[DFT-HSE06] ZnPbF6 [R-3]: calculated band gap Eg = 4.19 eV
[SevenNet-l3i5 (machine-learned potential)] Ti₂Nb₄CN₅ [P1], B replacing N (B_{N}) (site 1 of 5), 1/15 substitution: energy of substitution = 1.38 eV